HfSnF6 (Fm-3m) / r2SCAN / electron DOS effective mass: 2.2 m_e / effective density of states in the conduction band at 300 K: 7.9e+19 cm⁻³ / CB1–CB2 separation: 0.58 eV / hole eff. mass: 0.81 m_e / density of states effective mass of holes: 1.9 m_e / NV (300 K): 6.8e+19 cm⁻³
monoclinic silver gold fluoride (Ag5AuF6) (#12) / r2SCAN / electron DOS effective mass: 1.3 m_e / effective density of states in the conduction band at 300 K: 3.9e+19 cm⁻³ / CB1–CB2 separation: 2.47 eV / hole eff. mass: 1.9 m_e / density of states effective mass of holes: 3.7 m_e / NV (300 K): 1.8e+20 cm⁻³
Cs3RbK2Cl6 (C2/m) / r2SCAN+rVV10 / electron DOS effective mass: 0.43 m_e / effective density of states in the conduction band at 300 K: 7.1e+18 cm⁻³ / CB1–CB2 separation: 1.28 eV / hole eff. mass: 6.1 m_e / density of states effective mass of holes: 9.8 m_e / NV (300 K): 7.7e+20 cm⁻³
monoclinic BiZnO2F (#11) / r2SCAN+rVV10 / electron DOS effective mass: 1.3 m_e / effective density of states in the conduction band at 300 K: 3.7e+19 cm⁻³ / CB1–CB2 separation: 0.82 eV / hole eff. mass: 1.6 m_e / density of states effective mass of holes: 12 m_e / NV (300 K): 1.1e+21 cm⁻³
cubic francium lanthanum indium chloride (Fr2LaInCl6) (#225) / r2SCAN+rVV10 / electron DOS effective mass: 24 m_e / effective density of states in the conduction band at 300 K: 2.9e+21 cm⁻³ / CB1–CB2 separation: 0.03 eV / hole eff. mass: 0.70 m_e / density of states effective mass of holes: 1.6 m_e / NV (300 K): 5.3e+19 cm⁻³
Na3TlAt4 (Cmmm) / r2SCAN+rVV10 / electron DOS effective mass: 0.54 m_e / effective density of states in the conduction band at 300 K: 1e+19 cm⁻³ / CB1–CB2 separation: 0.35 eV / hole eff. mass: 1.2 m_e / density of states effective mass of holes: 4.2 m_e / NV (300 K): 2.2e+20 cm⁻³
cubic perovskite CsEuCl3 / r2SCAN+rVV10 / electron DOS effective mass: 0.26 m_e / effective density of states in the conduction band at 300 K: 3.3e+18 cm⁻³ / ΔE to next CB (same spin): 0.12 eV / absolute energy difference between the majority- and minority-spin conduction band edges: 0.10 eV / hole eff. mass: 11 m_e / density of states effective mass of holes: 12 m_e
tetragonal YScO2S (#99) / r2SCAN / electron DOS effective mass: 1.5 m_e / effective density of states in the conduction band at 300 K: 4.4e+19 cm⁻³ / CB1–CB2 separation: 1.52 eV / hole eff. mass: 1.2 m_e / density of states effective mass of holes: 3.8 m_e / NV (300 K): 1.8e+20 cm⁻³
triclinic RbLiSeO3·2H2O (#1) / r2SCAN / electron DOS effective mass: 1.6 m_e / effective density of states in the conduction band at 300 K: 5e+19 cm⁻³ / CB1–CB2 separation: 0.49 eV / hole eff. mass: 4.7 m_e / density of states effective mass of holes: 7.5 m_e / NV (300 K): 5.2e+20 cm⁻³
rhombohedral calcium yttrium fluoride (Ca13Y6F43) (#146) / r2SCAN / electron DOS effective mass: 1.0 m_e / effective density of states in the conduction band at 300 K: 2.6e+19 cm⁻³ / ΔE to next CB (same spin): 0.85 eV / absolute energy difference between the majority- and minority-spin conduction band edges: 0.78 eV / hole eff. mass: 29 m_e / density of states effective mass of holes: 6.9 m_e
tetragonal barium indium uranium oxide (Ba2InUO6) (#87) / r2SCAN+U / electron DOS effective mass: 4.3 m_e / effective density of states in the conduction band at 300 K: 2.2e+20 cm⁻³ / ΔE to next CB (same spin): 0.08 eV / density of states effective mass of holes: 35 m_e / NV (300 K): 5.2e+21 cm⁻³ / splitting between the top valence band and the next same-spin band: 1.08 eV
cubic indium aluminum phosphide (In3AlP4) (#215) / r2SCAN / electron DOS effective mass: 0.14 m_e / effective density of states in the conduction band at 300 K: 1.4e+18 cm⁻³ / CB1–CB2 separation: 0.38 eV / hole eff. mass: 0.58 m_e / density of states effective mass of holes: 2.3 m_e / NV (300 K): 8.8e+19 cm⁻³
monoclinic C13H15N3O3 (#9) / r2SCAN+rVV10 / electron DOS effective mass: 9.6 m_e / effective density of states in the conduction band at 300 K: 7.4e+20 cm⁻³ / CB1–CB2 separation: 0.00 eV / hole eff. mass: 13 m_e / density of states effective mass of holes: 13 m_e / NV (300 K): 1.1e+21 cm⁻³
rhombohedral YH2Br (#166) / r2SCAN+rVV10 / electron DOS effective mass: 2.7 m_e / effective density of states in the conduction band at 300 K: 1.1e+20 cm⁻³ / CB1–CB2 separation: 0.35 eV / hole eff. mass: 0.29 m_e / density of states effective mass of holes: 0.70 m_e / NV (300 K): 1.5e+19 cm⁻³
orthorhombic CsTbSiS4 (#19) / r2SCAN+rVV10 / electron DOS effective mass: 3.0 m_e / effective density of states in the conduction band at 300 K: 1.3e+20 cm⁻³ / CB1–CB2 separation: 0.00 eV / hole eff. mass: 2.2 m_e / density of states effective mass of holes: 4.7 m_e / NV (300 K): 2.5e+20 cm⁻³
monoclinic calcium copper oxide (Ca5Cu6O12) (#13) / r2SCAN / electron DOS effective mass: 3.0 m_e / effective density of states in the conduction band at 300 K: 1.3e+20 cm⁻³ / ΔE to next CB (same spin): 0.12 eV / hole eff. mass: 6.7 m_e / density of states effective mass of holes: 7.2 m_e / NV (300 K): 4.8e+20 cm⁻³
monoclinic cesium gold plutonium telluride (CsAuPuTe3) (#11) / r2SCAN+rVV10 / electron DOS effective mass: 5.8 m_e / effective density of states in the conduction band at 300 K: 3.5e+20 cm⁻³ / ΔE to next CB (same spin): 0.00 eV / hole eff. mass: 2.0 m_e / density of states effective mass of holes: 3.7 m_e / NV (300 K): 1.8e+20 cm⁻³
monoclinic francium cobalt vanadium fluoride (FrCoVF6) (#12) / r2SCAN+U / electron DOS effective mass: 24 m_e / effective density of states in the conduction band at 300 K: 2.9e+21 cm⁻³ / ΔE to next CB (same spin): 0.01 eV / absolute energy difference between the majority- and minority-spin conduction band edges: 1.27 eV / hole eff. mass: 5.9 m_e / density of states effective mass of holes: 7.7 m_e
tetragonal silver gallium aluminum telluride (Ag2GaAlTe4) (#82) / r2SCAN+rVV10 / electron DOS effective mass: 0.12 m_e / effective density of states in the conduction band at 300 K: 1.1e+18 cm⁻³ / CB1–CB2 separation: 0.93 eV / hole eff. mass: 0.48 m_e / density of states effective mass of holes: 0.52 m_e / NV (300 K): 9.4e+18 cm⁻³
Fr2RbMoF6 (Fm-3m) / r2SCAN+U / electron DOS effective mass: 0.26 m_e / effective density of states in the conduction band at 300 K: 3.3e+18 cm⁻³ / ΔE to next CB (same spin): 1.25 eV / absolute energy difference between the majority- and minority-spin conduction band edges: 0.14 eV / hole eff. mass: 40 m_e / density of states effective mass of holes: 32 m_e
RbCr2F7 (P2/m) / r2SCAN+U / electron DOS effective mass: 4.8 m_e / effective density of states in the conduction band at 300 K: 2.7e+20 cm⁻³ / ΔE to next CB (same spin): 0.13 eV / hole eff. mass: 49 m_e / density of states effective mass of holes: 34 m_e / NV (300 K): 4.9e+21 cm⁻³
tetragonal AgGaSiSe4 (#82) / r2SCAN+rVV10 / electron DOS effective mass: 0.23 m_e / effective density of states in the conduction band at 300 K: 2.7e+18 cm⁻³ / CB1–CB2 separation: 0.63 eV / hole eff. mass: 1.1 m_e / density of states effective mass of holes: 2.7 m_e / NV (300 K): 1.1e+20 cm⁻³
monoclinic strontium gadolinium cobalt oxide (SrGd2Co2O7) (#4) / r2SCAN+U / electron DOS effective mass: 6.9 m_e / effective density of states in the conduction band at 300 K: 4.5e+20 cm⁻³ / ΔE to next CB (same spin): 0.08 eV / hole eff. mass: 0.35 m_e / density of states effective mass of holes: 0.73 m_e / NV (300 K): 1.6e+19 cm⁻³
double perovskite Ca2LaRuO6 / r2SCAN / electron DOS effective mass: 5.7 m_e / effective density of states in the conduction band at 300 K: 3.4e+20 cm⁻³ / ΔE to next CB (same spin): 0.00 eV / hole eff. mass: 6.4 m_e / density of states effective mass of holes: 4.9 m_e / NV (300 K): 2.7e+20 cm⁻³
trigonal sodium silver cadmium sulfide (NaAgCdS2) (#156) / r2SCAN / electron DOS effective mass: 0.17 m_e / effective density of states in the conduction band at 300 K: 1.8e+18 cm⁻³ / CB1–CB2 separation: 1.57 eV / hole eff. mass: 0.67 m_e / density of states effective mass of holes: 2.2 m_e / NV (300 K): 8.3e+19 cm⁻³
TlTmGeCl6 (P312) / r2SCAN+rVV10 / electron DOS effective mass: 3.4 m_e / effective density of states in the conduction band at 300 K: 1.5e+20 cm⁻³ / CB1–CB2 separation: 0.18 eV / hole eff. mass: 2.2 m_e / density of states effective mass of holes: 2.1 m_e / NV (300 K): 7.5e+19 cm⁻³
orthorhombic K2EuWO4(PO4) (#73) / r2SCAN / electron DOS effective mass: 19 m_e / effective density of states in the conduction band at 300 K: 2e+21 cm⁻³ / ΔE to next CB (same spin): 0.00 eV / absolute energy difference between the majority- and minority-spin conduction band edges: 3.81 eV / hole eff. mass: 12 m_e / density of states effective mass of holes: 8.1 m_e
monoclinic yttrium selenide (Y2Se3) (#12) / r2SCAN+rVV10 / electron DOS effective mass: 0.66 m_e / effective density of states in the conduction band at 300 K: 1.4e+19 cm⁻³ / CB1–CB2 separation: 0.66 eV / hole eff. mass: 0.73 m_e / density of states effective mass of holes: 0.86 m_e / NV (300 K): 2e+19 cm⁻³
tetragonal NaBa4CuO4(CO3)2 (#121) / r2SCAN / electron DOS effective mass: 2.9 m_e / effective density of states in the conduction band at 300 K: 1.3e+20 cm⁻³ / CB1–CB2 separation: 3.21 eV / hole eff. mass: 2.3 m_e / density of states effective mass of holes: 4.1 m_e / NV (300 K): 2.1e+20 cm⁻³
monoclinic calcium plutonium nitride (Ca3PuN4) (#13) / r2SCAN / electron DOS effective mass: 11 m_e / effective density of states in the conduction band at 300 K: 9.6e+20 cm⁻³ / ΔE to next CB (same spin): 0.02 eV / hole eff. mass: 21 m_e / density of states effective mass of holes: 14 m_e / NV (300 K): 1.3e+21 cm⁻³
orthorhombic calcium tin oxide (Ca3Sn2O7) (#36) / r2SCAN / electron DOS effective mass: 0.45 m_e / effective density of states in the conduction band at 300 K: 7.6e+18 cm⁻³ / CB1–CB2 separation: 1.41 eV / hole eff. mass: 9.7 m_e / density of states effective mass of holes: 17 m_e / NV (300 K): 1.7e+21 cm⁻³
Co(AsF3)2(AsF6)2 (P21/c) / r2SCAN+U+rVV10 / electron DOS effective mass: 22 m_e / effective density of states in the conduction band at 300 K: 2.6e+21 cm⁻³ / ΔE to next CB (same spin): 0.00 eV / absolute energy difference between the majority- and minority-spin conduction band edges: 0.89 eV / density of states effective mass of holes: 20 m_e / NV (300 K): 2.2e+21 cm⁻³